Simulation summary

TaWSi4 in C2/m, no. 12, neutral Si monovacancy (next to 5 Si, 2 Ta and 3 W), 36-atom cell by GGA-PBEsol => mean density of states in a window of roughly ±0.4 eV centred on EF 0.322 states/eV per atom
InGaSSe, nanosheet by PET-OMAD-S (machine-learned potential) => average in-plane Young's modulus of the sheet 58.85 N/m
CrOCl, sheet by LDA => unit-cell edge length a 3.123 angstrom, length of lattice vector b 3.789 angstrom, thickness between the outermost atoms 5.005 angstrom
ordered GaSe0.5S0.5 in P6_3mc, no. 186, nanosheet, 2 layers by HSE06@PBE (remark: doubtful) => electron affinity (EA) 3.35 eV
ordered Sn0.75Si0.25 in Imm2, no. 44 by GGA-PBEsol => frequency of the highest optical mode at Γ in the computed cell 331.1 cm-1, ΔE_mix vs. P63/mmc Si and P63/mmc Sn 86.25 meV/atom
GaAlO3 in P1, neutral O vacancy (site 3 of 6), 30-atom cell, from the pure elements by PBE+D3 (remark: doubtful: it includes the strain energy of another functional's geometry) => formation enthalpy 3.68 eV
IrCoSi2 in P2_1, no. 4 by PET-OMat-S (machine-learned potential) => heat of formation -0.57 eV/atom
tetragonal ZrO2, (100) surface, 9.0 Å film by GGA-PBE => electron affinity (EA) 2.06 eV [observed: ZrO2 (phase not stated): electron affinity = 2.5 eV]
SrPd2AsP in I4mm, no. 107, neutral P monovacancy, 25-atom cell by GGA-PBEsol => mean density of states in a window of roughly ±0.4 eV centred on EF 0.434 states/eV per atom
TiSi2TaC4 in P3m1, no. 156, vanadium-for-Ti substitution, 1 in 4 by RPBE (remark: doubtful: the average over energy may be far from the value at the Fermi level itself, and can even change the other way) => mean density of states in a window of roughly ±0.4 eV centred on EF 0.269 states/eV per atom
IrCoNi2Si4 in Pm by GGA-PBEsol => mean density of states in a window of roughly ±0.4 eV centred on EF 0.346 states/eV per atom
Ge3Si in Imm2, neutral Ge vacancy (next to 2 Ge and 2 Si), 32-atom cell, Ge-rich by PET-MAD-S 1.6 (machine-learned potential) => formation enthalpy 3.10 eV
Li4ZnCd3As4 in P-43m by PET-OMAD-S (machine-learned potential) => V/N 19.4 Å^3/atom
Bi2Sb2SeTe5, neutral Te monovacancy (site 3 of 5) in a sheet, 20-atom cell by GGA-PBE (remark: doubtful) => cell spin magnetic moment 0.000 μ_B
Ru, (10-10) surface, 11.6 Å film by optB88-vdW => surface energy 3.19 J/m²
Bi4Sb2Se3Te6 in Cm, no. 8 by PET-OMAD-S+D3(BJ) (machine-learned potential) => Hill shear modulus 20.08 GPa, E_Hill 52.38 GPa, Poisson's ratio (Hill) 0.304
InGa2Sb3 in Imm2, no. 44, (100) surface, 6.6 Å film by GGA-PBEsol => electron affinity (EA) 4.58 eV
Re2C in P63/mmc, neutral Re vacancy, 24-atom cell by r²SCAN => mean density of states in a window of roughly ±0.4 eV centred on EF 0.356 states/eV per atom
K2CdZnBi2 in P-6m2, no. 187, (11-20) surface, 4.8 Å film by GGA-PBEsol => ionization potential (IP) 3.62 eV
GeSb2Se2Te2 in R3m, no. 160, nanosheet, 1 layer by LDA (remark: doubtful: it includes the strain energy of another functional's geometry) => heat of formation -0.06 eV/atom
1T-TiSe2 in P-3m1, no. 164, nanosheet, 1 layer by GGA-PBE => electron work function 5.25 eV
zinc blende CdSe, (110) surface, 8.8 Å film by GGA-PBE => mean distance to the closest neighbouring atom 2.622 angstrom, vertical distance between the film's topmost and bottommost nuclei 6.971 angstrom, closest atom–atom distance 2.614 angstrom
LiRhAl2 in Fm-3m, no. 225, neutral Rh monovacancy, 32-atom cell by GGA-PBEsol => mean density of states in a window of roughly ±0.4 eV centred on EF 0.358 states/eV per atom
In4Se3 in Pnnm, no. 58, (100) surface, 12.1 Å film by LDA => surface energy 0.47 J/m²